First-principles data

[r²SCAN] GaTi2S4 in Fd-3m: volume = 19 Å³ per atom
[r²SCAN] Zr5FePt2 in No. 55: states at the Fermi level per eV per atom of its element (Zr 4d) = 1.10, states at the Fermi level per eV per atom of its element (Fe 3d) = 0.29, states at the Fermi level per eV per atom of its element (Pt 5d) = 0.23
[r²SCAN+rVV10] BaSrRh2Si2 in P4mm: permittivity at 633 nm (ε1) = 0.41, permittivity at 633 nm (ε2) = 9.8
[r²SCAN] Mg8AgIn2 in No. 123: elastic constant (C11) = 81.7 GPa, elastic constant (C12) = 20.2 GPa, elastic constant (C13) = 34.6 GPa, elastic constant (C33) = 64.4 GPa, elastic constant (C44) = 27.0 GPa, elastic constant (C66) = 19.4 GPa
[r²SCAN+U] infinite-layer SrFeO2 in No. 123: electron effective mass = 0.37 electron masses
[r²SCAN] KPt4B4 in No. 87: wavelength (dip in reflectance) = 620 nm, reflectance (dip in reflectance) = 43 %
[r²SCAN] TiCu5Zn6 in No. 71: formation energy = -0.1 eV per atom
[r²SCAN] Na3BeAlSi2O8 in No. 18: hole mass (along a) = 3.4 m_e, hole mass (along b) = 3.4 m_e
[r²SCAN+rVV10] Sr2BiAs2 in No. 127: interband ε2 (3 eV) = 6.7, interband ε2 (5 eV) = 8.3
[r²SCAN] Cu3VO4 (copper(I) vanadate) in No. 121: mean Bader basin volume (Cu) = 12.0 Å³, mean Bader basin volume (V) = 7.7 Å³, mean Bader basin volume (O) = 12.0 Å³
[r²SCAN] Y12Co5Ge in No. 71: magnetic moment = 0.0 μB per atom
[r²SCAN+rVV10] Tl3IF2 in No. 11: electrons per atom (filled shells, F 2p) = 5.6, band centre from the valence band top (filled shells, F 2p) = -3.56 eV
[r²SCAN shifted to the HSE06 gap] CuCmS2 in No. 14: calculated onset above band gap = 0.04 eV, onset of direct absorption at 10 per μm = 2.74 eV, direct absorption at 589 nm = 0.00 per μm, efficiency of an ideal solar cell 0.5 μm thick by direct absorption = 17.3 %
[r²SCAN] V2CrRh in No. 123: formation energy = -0.2 eV per atom
[r²SCAN] HoAu in Cmcm: absorption of a small sphere in water (400 to 700 nm) = 31 μm²/μm³, absorption of a small sphere in water (700 to 1350 nm) = 4.8 μm²/μm³
[r²SCAN+rVV10] C14H12O3 in No. 2: electron mass (at 3° from a) = 1.7 m_e, electron mass (at 8° from the normal to the ac plane) = 7.8 m_e, electron mass (at 3° from the normal to the ab plane) = 33 m_e
[r²SCAN] Y2ScZn in No. 44: electrons per atom (filled shells, Y 4d) = 2.3, band centre from the Fermi level (filled shells, Y 4d) = -1.09 eV, electrons per atom (filled shells, Sc 3d) = 1.9, band centre from the Fermi level (filled shells, Sc 3d) = -0.84 eV, electrons per atom (filled shells, Zn 3d) = 9.9, band centre from the Fermi level (filled shells, Zn 3d) = -7.07 eV
[r²SCAN] BiSnF7 in P21/c: nearest neighbours (Sn–F) = 1.96 Å, nearest neighbours (Bi–F) = 2.23 Å
[r²SCAN] ScMg5Cu6 in No. 65: nearest neighbours (Mg–Cu) = 2.69 Å, nearest neighbours (Sc–Cu) = 2.71 Å
[r²SCAN+rVV10] K2(NH3)H2 in No. 8: volume = 15 Å³ per atom
[r²SCAN] La2Pt3ZnGa4 in No. 115: interband ε2 (0.5 eV) = 71, interband ε2 (0.75 eV) = 44, interband ε2 (1 eV) = 27, interband ε2 (1.25 eV) = 27, interband ε2 (1.5 eV) = 24, interband ε2 (2 eV) = 14
[r²SCAN] NdNi12B6 in No. 36: resistivity times mean free path along worst axis = 43.4 ×10⁻¹⁶ Ω m²
[r²SCAN] Sr2Ni3PdSn4 in No. 115: unscreened plasma energy of free electrons = 4.47 eV, least unscreened plasma energy over polarisations = 3.32 eV, lowest plasmon = 12.56 eV, plasmonic quality −ε1/ε2 at 633 nm = 0.63, sunlight absorbed by an opaque piece = 37 %, daylight through a 10 nm film = 43 %
[r²SCAN+rVV10] K2NaGaSb2 in No. 72: mean Bader charge (K) = 0.76 e, mean Bader charge (Na) = 0.78 e, mean Bader charge (Ga) = 0.29 e, mean Bader charge (Sb) = -1.29 e